Computed values

Formula	Symmetry	Theory	Result
BiGeRuO7	P1, #1	r²SCAN+rVV10	maximum on-site magnetic moment 1.33 μ_B; μ0M 0.00 T; magnitude of the spin polarization at the Fermi level 42 %
PdNiB	Pmn2_1, #31	r2SCAN	compression modulus 195 GPa
BeSr2Ba2O5	Cmcm, #63	r2SCAN	density ρ 5.24 g/cm3; formation energy ΔEcp relative to the most competing phases 93 meV per atom; crystal binding energy relative to isolated atoms 5.39 eV atom⁻¹
Mo2TaO6	Pna2_1, #33	HSE06	average altermagnetic spin splitting (HSE06) 0.016 eV